First-principles data

| Compound | System | Method | Remark | Energy relative to 0.75 rutile TiO2 + 0.125 corundum Al2O3 [meV per formula unit] |
|---|---|---|---|---|
| Al-substituted rutile TiO₂ (16-f.u. supercell, 4 Al_Ti, 2 oxygen vacancies) | relaxed to zero stress, lowest-energy configuration sampled | r²SCAN+rVV10 | not checked against measurements | 175.0 |